DFT results

When I4/mcm Nb5Si3(100) on an I4/mmm Ba4As2O(001) substrate is calculated with r2SCAN+rVV10, the shortest interatomic distance across the interface is 2.67 Å and the interface dipole (ID) is 1.68 eV. When I4/mcm Mo5Si3(110) on Pbcn MgNb2O6(010) is calculated with r2SCAN+rVV10, the shortest interatomic distance across the interface is 1.74 Å and the interface dipole (ID) is 0.15 eV. When P63/mmc Tm(10-11) on P42/mnm SnO2(110) is calculated with r2SCAN+rVV10, the shortest interatomic distance across the interface is 2.09 Å and the interface dipole (ID) is -2.20 eV. When P21/m NbSe3(10-1) on a Pnma CuSbS2(001) substrate is calculated with r2SCAN+rVV10, the shortest interatomic distance across the interface is 2.50 Å and the interface dipole (ID) is -0.29 eV.